DFT results

compound & space group & case & functional & result \\
\hline
(230) LaMg2N4Nb surface & Pmn21, no. 31 & half a plane of La2Mg4Nb2N6 termination above N & r2SCAN & offset of occupied surface levels above the VB edge 0.78 eV; onset of empty surface states below the bulk CB edge 1.74 eV; isotropic surface stress f (tensile positive) 1.5 N/m \\
(0001) FeO6PtSb surface & P-31c, no. 163 & half a plane of Fe termination above 3 O & r2SCAN+U & offset of occupied surface levels above the VB edge 0.46 eV; isotropic surface stress f (tensile positive) -4.3 N/m \\
(110) zinc-blende MnSe surface & - & MnSe termination above MnSe & r2SCAN & offset of occupied surface levels above the VB edge 0.21 eV; isotropic surface stress f (tensile positive) 0.2 N/m \\
SrZr(PO4)2 & P-1 & (011) surface, ending in O (out of 3 O) over 2 O (out of 3 O) and O & r2SCAN & offset of occupied surface levels above the VB edge 0.77 eV; onset of empty surface states below the bulk CB edge 0.10 eV; isotropic surface stress f (tensile positive) 2.0 N/m \\